DFT results

UZr₂Se₆ (P3̄1m) by r²SCAN+rVV10 → mean atoms-in-molecules (AIM) charge on U 1.96 e, mean atoms-in-molecules (AIM) charge on Zr 2.03 e, mean atoms-in-molecules (AIM) charge on Se -1.00 e
Ta2Co5AlB2 (P4/mbm) by r2SCAN → mean atoms-in-molecules (AIM) charge on Ta 1.32 e, mean atoms-in-molecules (AIM) charge on Co -0.66 e, mean atoms-in-molecules (AIM) charge on Al 1.88 e, mean atoms-in-molecules (AIM) charge on B -0.60 e